First-principles data

Compound & Space group & Theory & Calculated band gap [eV] \\
\hline
NH4HCO2 & Pc & r2SCAN+rVV10 & 5.03 \\